La2Ni3(110) surface in Cmce, half a layer of Ni termination above LaNi by r2SCAN → surface energy 1.06 J/m²
La2Zn2O5 in Pnma, (001) surface, ending in 2 O over O by r2SCAN → outer atoms move out from slab middle (O) -0.20 Å
Cu2SnO3(132) surface in Imm2, SnO (out of SnO2) termination above CuO and, on the other side, O (out of SnO2) termination above Cu by r2SCAN → mean surface energy 0.33 J/m², mean tensile surface stress averaged over directions 0.7 N/m
Na2Mn3Cl8(11-23) surface in R-3m, 0.5 Cl (out of 2 Cl) termination above half a layer of Mn, 1.5 Cl (out of 2 Cl) and Cl, from the bulk band edges by r2SCAN+U → ionization potential 7.09 eV
Ba3TeS2(10-12) surface in P-3m1, Ba3TeS2 termination above Ba3TeS2, from the bulk band edges by r2SCAN+rVV10 → ionization potential 4.18 eV
Sr4Ta2O9 in P63/m, interstitial O, growth conditions most conducive to defect formation by r2SCAN with HSE06 band edges (remark: further charges may be stable) → formation energy with Fermi level in mid gap 0.56 eV
Ca9CdO10 in C2/m, O vacancy, Wyckoff 8j, x = 0.25, y = 0.1, z = 0.25 by DD-RSH-CAM (remark: further charges may be stable) → transition level above valence band (+2/+1) 3.15 eV, transition level below conduction band (+2/+1) 3.36 eV, transition level above valence band (+1/0) 3.96 eV, transition level below conduction band (+1/0) 2.54 eV
LaScSi in I4/mmm, La and Sc on each other's sites, charge: 0 by r2SCAN → energy to exchange two nearby atoms 1.65 eV